With DFT (r2SCAN), we obtain for Cu2 Mg1 Sr1 (R-3m, #166) a resistivity times mean free path, ρλ (in the basal plane) of 10.21 10⁻¹⁶ Ω m² and a resistivity times mean free path, ρλ (along c) of 22.42 10⁻¹⁶ Ω m².
Calculations on Ag1 Cu1 Zn2 (I4/mmm, #139) with DFT (r2SCAN) yield a resistivity times mean free path, ρλ (in the basal plane) of 7.685 10⁻¹⁶ Ω m² and a resistivity times mean free path, ρλ (along c) of 7.531 10⁻¹⁶ Ω m².
With DFT-PBEsol, we obtain for CaPd3Ge (P4mm) a resistivity times mean free path, ρλ (in the basal plane) of 22.15 10⁻¹⁶ Ω m², a resistivity times mean free path, ρλ (along c) of 15.27 10⁻¹⁶ Ω m², a Poisson's ratio (Hill average) of 0.336, a longitudinal speed of sound in a polycrystal of 4.585 km/s, a transverse speed of sound in a polycrystal of 2.280 km/s and an elastic Debye temperature of 289.9 K.
Calculations on V2In (I4/mmm) (+3% uniaxial strain along [001], other dimensions held) with DFT-PBEsol yield a resistivity times mean free path, ρλ (in the basal plane) of 9.068 10⁻¹⁶ Ω m², an energy relative to the unstrained cell of 8.913 meV/atom and a uniaxial stress, positive in tension of 5.822 GPa.
Calculations on RuPt3 (P4/mmm) with DFT-PBEsol yield a resistivity times mean free path, ρλ (in the basal plane) of 4.578 10⁻¹⁶ Ω m² and a resistivity times mean free path, ρλ (along c) of 7.667 10⁻¹⁶ Ω m².
Calculations on Cu (Fm-3m, #225) (uniaxial strain ∥ [001]: +2%) with AM05 yield a resistivity times mean free path, ρλ (in the basal plane) of 6.559 10⁻¹⁶ Ω m², a resistivity times mean free path, ρλ (along c) of 6.483 10⁻¹⁶ Ω m², an energy relative to the unstrained cell of 0.963 meV/atom and a uniaxial stress, positive in tension of 1.657 GPa.
Calculations on Ag3 Ta1 (P-6m2, #187) with DFT (r2SCAN) yield a resistivity times mean free path, ρλ (in the basal plane) of 8.703 10⁻¹⁶ Ω m².
Calculations on SrPd3Au2 (P6/mmm) with DFT-PBEsol yield a resistivity times mean free path, ρλ (in the basal plane) of 17.79 10⁻¹⁶ Ω m², a resistivity times mean free path, ρλ (along c) of 11.71 10⁻¹⁶ Ω m², a Poisson's ratio (Hill average) of 0.319, a longitudinal speed of sound in a polycrystal of 4.050 km/s, a transverse speed of sound in a polycrystal of 2.088 km/s and an elastic Debye temperature of 260.4 K.
Calculations on Ir2 Si2 Sr1 (I4/mmm, #139) with DFT-PBEsol yield a resistivity times mean free path, ρλ (in the basal plane) of 23.40 10⁻¹⁶ Ω m², a resistivity times mean free path, ρλ (along c) of 14.64 10⁻¹⁶ Ω m², a Poisson's ratio (Hill average) of 0.202, a longitudinal speed of sound in a polycrystal of 4.986 km/s, a transverse speed of sound in a polycrystal of 3.046 km/s and an elastic Debye temperature of 386.4 K.
Calculations on TiTaNbRu3 (P4mm) with DFT-PBEsol yield a resistivity times mean free path, ρλ (in the basal plane) of 9.870 10⁻¹⁶ Ω m², a resistivity times mean free path, ρλ (along c) of 7.772 10⁻¹⁶ Ω m², a Poisson's ratio (Hill average) of 0.332, a longitudinal speed of sound in a polycrystal of 5.656 km/s, a transverse speed of sound in a polycrystal of 2.835 km/s and an elastic Debye temperature of 383.4 K.
Calculations on Ag1 Ga2 Ge1 (P4/mmm, #123) with DFT-PBEsol yield a resistivity times mean free path, ρλ (in the basal plane) of 7.809 10⁻¹⁶ Ω m², a resistivity times mean free path, ρλ (along c) of 7.162 10⁻¹⁶ Ω m², a Poisson's ratio (Hill average) of 0.444, a longitudinal speed of sound in a polycrystal of 3.442 km/s, a transverse speed of sound in a polycrystal of 1.090 km/s and an elastic Debye temperature of 142.1 K.
With DFT (r2SCAN), we obtain for La1 Sc1 Se2 (P4/mmm, #123) a resistivity times mean free path, ρλ (in the basal plane) of 11.57 10⁻¹⁶ Ω m² and a resistivity times mean free path, ρλ (along c) of 10.90 10⁻¹⁶ Ω m².